{"compound": "Nd2Cu2O5", "space_group": "Pbam", "method": "r²SCAN", "formation energy [eV atom⁻¹]": -2.34}
{"compound": "triclinic Pb2ZrO5", "space_group": "P-1, #2", "method": "r²SCAN+rVV10", "formation energy [eV atom⁻¹]": -2.10}
{"compound": "rhombohedral YMgAuO3", "space_group": "R-3m, #166", "method": "r²SCAN", "formation energy [eV atom⁻¹]": -2.58}
{"compound": "orthorhombic LaHf4Mo2", "space_group": "Immm, #71", "method": "r²SCAN", "formation energy [eV atom⁻¹]": 0.13}
{"compound": "trigonal Ag3ZnO2", "space_group": "P31m, #157", "method": "r²SCAN", "formation energy [eV atom⁻¹]": -0.60}
{"compound": "monoclinic RbHg2O2", "space_group": "C2/m, #12", "method": "r²SCAN", "formation energy [eV atom⁻¹]": -0.69}
{"compound": "monoclinic Li3Mn9O16", "space_group": "C2, #5", "method": "r²SCAN+U", "formation energy [eV atom⁻¹]": -2.05}
{"compound": "In2MoO5", "space_group": "C2/c", "method": "r²SCAN+U", "formation energy [eV atom⁻¹]": -1.90}
{"compound": "cubic Sc3Ni8Zn3Al2", "space_group": "Pm-3m, #221", "method": "r²SCAN", "formation energy [eV atom⁻¹]": -0.46}
{"compound": "orthorhombic HfCuAg2", "space_group": "Pmmn, #59", "method": "r²SCAN", "formation energy [eV atom⁻¹]": -0.06}
{"compound": "orthorhombic LiSi3N4", "space_group": "Pbcn, #60", "method": "r²SCAN", "formation energy [eV atom⁻¹]": -1.22}
{"compound": "hexagonal Cu3TaO4", "space_group": "P-62m, #189", "method": "r²SCAN", "formation energy [eV atom⁻¹]": -1.31}
{"compound": "monoclinic Ba2SmMgN3", "space_group": "Pc, #7", "method": "r²SCAN", "formation energy [eV atom⁻¹]": -0.92}
{"compound": "La3RuIn", "space_group": "Pnma", "method": "r²SCAN", "formation energy [eV atom⁻¹]": -0.47}
{"compound": "spinel magnesium manganese(III) oxide", "space_group": "I4_1/amd, #141", "method": "r²SCAN+U", "formation energy [eV atom⁻¹]": -2.33}
{"compound": "trigonal Hf2Mo2N", "space_group": "P3, #143", "method": "r²SCAN", "formation energy [eV atom⁻¹]": -0.75}